DFT results

Task: estimate the r²SCAN result for argon trapped by the aluminum vacancy in Al3Ni2 in P-3m1 (the lowest of the inequivalent Al sites, Ar next to 5 Al and 2 Ni, host Ni displaced off the lattice sites, including the vacancy's formation, Ar taken from Ar gas, removed Al referred to the pure element) (remark: not checked against measurements).
Answer: solution energy (without zero-point energy) 6.50 eV and solution energy (with zero-point energy) 6.53 eV

Task: estimate the HSE result for the O_i-Zr_Si associate in α-quartz O2Si in P3_221 (charge -1, spin 1/2, about C1 symmetry, nucleus: Zr with 5 O at 1.95 to 2.06 Å, part of the defect, 2.06 Å from the atom with the most spin) (remark: the isotropic part is numerically unsure by about 3 MHz; the isotropic part lacks core polarization).
Answer: isotropic ⁹¹Zr hyperfine coupling a 24.4 MHz